formula; symmetry; functional; remark; heat of formation [eV/atom]
Ga₂RuSc₆; P6̄2m, No. 189; HSE06 hybrid DFT; doubtful: it includes the strain energy of another functional's geometry; -0.55
RhNi2Te6; P-31m; r²SCAN+rVV10; doubtful: it includes the strain energy of another functional's geometry; -0.32